Computed values

Within HSE06, O interstitial in amorphous InGaZnO4 (site where the defect of charge 0 relaxes into a peroxide species, one O with Ga and In neighbors at 1.84 and 2.18 Å, its partner with Zn neighbors at 1.98 and 2.02 Å) (remark: a learned potential made the glass; not checked against measurements, and a related check on crystals missed; a single hole may be bound too weakly; one site in one model) is found to have an acceptor level (0/-) below Ec of 0.65 eV, a double acceptor level (-/2-) below Ec of 1.34 eV, an acceptor level (0/-) above Ev of 2.00 eV and a double acceptor level (-/2-) above Ev of 1.32 eV.